DFT results

Q: What does vdW-DF-C09 give for Sr₂Zn₄AlInSi₂ [#5]?
A: The heat of formation is -0.33 eV atom⁻¹.

Q: What does OFR2 give for NaSrAlH6 [F-43m]?
A: The heat of formation is -0.36 eV atom⁻¹.

Measurements on AgInSe2 (I-42d) find a formation enthalpy of -241.8 kJ/mol, or -0.6265 eV/atom.
Task: estimate the PET-OMat-S (machine-learned potential) result for AgInSe2 [P3m1].
Answer: heat of formation -0.36 eV atom⁻¹

Q: What does rVV10 give for Bi₂Sb₂S₃Se₃ [#160]?
A: The heat of formation is -0.35 eV atom⁻¹.